DFT results

Compound; Symmetry; Theory; Result
Ta2Te; P4/nmm; r2SCAN+D4; "worst-axis ρλ product 42.0 10⁻¹⁶ Ω m²; in-plane averaged ω_p 2.58 eV"
tetragonal Ta3Au7Cd6; P4/mmm; a sum over the Fermi surface (r2SCAN on LDA's structure, without spin-orbit coupling); "worst-axis ρλ product 58.4 10⁻¹⁶ Ω m²; majority-minus-minority spin polarisation of the current 0.0 %"
rhombohedral Ta2BSe2; R-3m; r2SCAN+D4; "worst-axis ρλ product 24.3 10⁻¹⁶ Ω m²; in-plane averaged ω_p 2.88 eV"